{"compound": "tetragonal InScN2", "space_group": "P-4m2", "method": "PET-OMAD-S (machine-learned potential)", "lowest optical phonon frequency at Γ (imaginary shown as negative) [cm-1]": 154.8}
{"compound": "orthorhombic CoAuAg2", "space_group": "Pmm2", "method": "PET-OMat-S (machine-learned potential)", "lowest optical phonon frequency at Γ (imaginary shown as negative) [cm-1]": 61.23}
{"compound": "rhombohedral magnesium tin nitride (MgSnN2)", "space_group": "R3m", "system": "+1% biaxial strain in the (11-20) plane", "method": "DFT (LDA)", "lowest optical phonon frequency at Γ (imaginary shown as negative) [cm-1]": 114.5}
{"compound": "tetragonal Sr2HfTiO6", "space_group": "I4/m", "method": "MACE-MPA-0+D3(BJ) (machine-learned potential)", "lowest optical phonon frequency at Γ (imaginary shown as negative) [cm-1]": -37.12}
{"compound": "CdHg3Se4", "space_group": "P-43m", "method": "DFT-PBEsol", "lowest optical phonon frequency at Γ (imaginary shown as negative) [cm-1]": 16.10}
{"compound": "trigonal HgCdSSe", "space_group": "P3m1", "method": "Stillinger-Weber (force field)", "lowest optical phonon frequency at Γ (imaginary shown as negative) [cm-1]": 64.78}
{"compound": "cubic GeTi2SnO6", "space_group": "Fm-3m", "method": "SevenNet-l3i5 (machine-learned potential)", "lowest optical phonon frequency at Γ (imaginary shown as negative) [cm-1]": -261.6}
{"compound": "D022 titanium trialuminide", "system": "at 3 GPa", "method": "DFT-PBEsol", "lowest optical phonon frequency at Γ (imaginary shown as negative) [cm-1]": 211.1}
{"compound": "monoclinic Hf5P5O2", "space_group": "C2/m", "method": "SevenNet-0 (machine-learned potential)", "remark": "doubtful: it relaxed to a cell whose proportions differ from the given one's by over 8%", "lowest optical phonon frequency at Γ (imaginary shown as negative) [cm-1]": 51.94}
{"compound": "tetragonal Pb2InAsO6", "space_group": "P4/mmm", "method": "MACE-MPA-0 (machine-learned potential)", "lowest optical phonon frequency at Γ (imaginary shown as negative) [cm-1]": -258.4}
{"compound": "tetragonal CoWSi2", "space_group": "P4/mmm", "method": "DFT-PBE", "lowest optical phonon frequency at Γ (imaginary shown as negative) [cm-1]": 48.16}
{"compound": "Sc2SnO5", "space_group": "Pnma", "method": "SevenNet-l3i5 (machine-learned potential)", "lowest optical phonon frequency at Γ (imaginary shown as negative) [cm-1]": 37.27}